| compound | symmetry | case | functional | remark | result |
|---|---|---|---|---|---|
| amorphous In-Ga oxide (In:Ga = 3:1) | - | In atom (bonded to 6 O; 3.12 Å from the defect) at interstitial H (charge -1; as H on metal; nearest metals In at 1.8 Å, In at 2.0 Å, Ga at 2.9 Å, In at 3.1 Å and In at 3.3 Å) | HSE06 on r2SCAN geometries | such values missed their lab check, which had only other elements; a learned potential made the glass; usually not the lowest form at this charge | C_Q (e²qQ/h) of ¹¹⁵In -167 MHz |
| hydroxylated hexagonal La2O3(0001), with 10.0 OH per nm² | - | O atom (bonded to C, and to 2 La of the surface) of intact adsorbed acetic acid, coverage 0.83 per nm² | r2SCAN on r2SCAN+rVV10 geometries | one of several forms of this termination; the surface is metastable, as it has a lower form; at best metastable, as a reacted form is lower; a bond of the surface opens | Bader charge on O in the ground state -1.32 e |
| Al3Pd2 | P-3m1 | free-standing 1.48 nm thick (11-20) film, 7 atomic layers, 300 K, current along [1-100] | PBEsol on rescaled r2SCAN geometries | not checked against measurements | ballistic conductance per unit width 10.5 G₀/nm; ballistic electrical conductance divided by cross-section area 0.551 ×10¹⁵ S/m²; ballistic conductance per area normalized to the bulk value 0.967; conductivity relative to bulk at the same constant relaxation time 0.629 |
| theta-Al2O3 | - | vacancy–Mg complex (v_O–Mg_Al), charge 0, spin 1/2, on the O site with 3 Al at a mean 1.83 Å and the Al site with 6 O at a mean 1.93 Å, about C1 symmetry, nucleus: O with 3 Al at 1.74 to 1.89 Å, 1.74 Å from the atom with the most spin, the higher in isotropic coupling's size of 2 such | r2SCAN on HSE06 geometries | this charge is never the stable one | eQV_zz/h at the ¹⁷O nucleus 3.88 MHz; site spin magnetisation (Voronoi-cell integration) 0.042 electrons |
| amorphous Si3N4 with 4.3 NH2 and 4.3 NH per nm² | - | etch step (*N)3Si(NH2) + HF(g) + NH3(g) → (*N)2SiF(NH2) + *NH + NH3(g) (HF breaking the Si-N back bond, with NH3 as the proton's relay), at the Si that starts bonded to N at 1.73, N at 1.73, N at 1.79 and N at 1.79 Å, whose 1.79 Å bond breaks, 1.16 nm² cell | RPBE//r2SCAN+rVV10 | not checked against measurements; one patch of a glass that a learned potential made; one site of one small amorphous model; the product has a lower form; the surface is metastable, as it has a lower form | ΔE_rxn (separated reactants → separated products, best site found) -1.66 eV |
| initially unpassivated ruthenium (10-10) surface with fluorine adsorbed to an areal density of 13.1 atoms/nm² | - | 0.92 nm² cell | RPBE//r2SCAN+rVV10 | r2SCAN+rVV10 missed its lab check on level shifts; r2SCAN+rVV10's magnetism here may be an artefact | E_vac − EF 6.46 eV; change in work function from the unmodified surface 1.90 eV |
| Sn at the coincidence boundary between Mo (110) and Ru (0001) | - | one solute atom per 1.05 nm², matched at 15:16 surface cells, rotated by 24.7°, Ru strained by 3% and 0.9% | r2SCAN | this method missed its lab check; an idealized interface, with no sites tried inside the Ru | solute-induced change in the work of separation per solute atom in the Rice-Wang model, solute on the Mo side after fracture (negative = embrittling) -1.93 eV; segregation-induced change in ideal work of fracture per unit area, solute ending up on the Mo fracture surface -0.29 J/m^2 |
| amorphous In-Ga-Zn oxide (In:Ga:Zn = 2:1:3) | - | mean spectrum of 8 random O atoms, defect-free, quenched sample 4, 1 eV broadening, energy scale calibrated to ZnO's measured peak | r2SCAN with half a core hole | not checked against measurements; a learned potential made the glass | O K-edge XAS peak cross-section (1st of 3 peaks) 0.89 Mb; cross section at the 2nd of 3 maxima in the O K-edge NEXAFS 0.81 Mb; absolute height of the 3rd of 3 oxygen K-edge absorption peaks 0.98 Mb |
| Al atom adsorbed on Rh(211) at an Al precoverage of 5.6 nm⁻² | - | 1.07 nm² cell | optB88-vdW//rev-vdW-DF2 | the same calculation in rev-vdW-DF2 missed its lab check on clean surfaces | E_f vs. bulk Al -1.40 eV; adsorption energy relative to that on the clean surface (positive = destabilized) 0.76 eV |
| the gas-phase ligand exchange AlHF2 + SiH4 → AlH2F + SiH3F | - | - | CCSD(T)//ωB97X-D3(BJ) | not checked against measurements | ΔH_rxn at 298 K 63.5 kJ mol⁻¹ |
| a-In–Ga–Zn–O with cation ratio In:Ga:Zn = 1:1:4 | - | O atom (bonded to 1 In, 1 Ga and 1 Zn; 3.27 Å from the defect) at an O vacancy (charge +2; the missing O was bonded to 1 In and 3 Zn; nearest metals Zn at 1.8 Å, Zn at 2.0 Å, Zn at 2.2 Å, In at 2.4 Å and Ga at 3.5 Å) | HSE06 on r2SCAN geometries | such values missed their lab check; a learned potential made the glass | ¹⁷O quadrupolar coupling constant C_Q 3.91 MHz |
| a shorted capacitor of tetragonal (P4mm) PbZr0.5Ti0.5O3 (001) between LaO-ended LaNiO3(001) electrodes | - | 17 cation planes thick, ending in (Zr,Ti)O2, ordered alloy, cubic perovskite LaNiO3 strained to fit the film, abrupt single-domain model | PBEsol on r2SCAN+rVV10 geometries | the same calculation in r2SCAN+rVV10 missed its lab check; the electrode is strained by up to 5.1%; sensitive to spin; carriers spilled into the film in r2SCAN+rVV10, so barriers and fields reflect a pinned band edge, not the interface; includes any change in the interface's bonding | n-type SBH difference between polarization states (away from minus toward the electrode) 1.70 eV |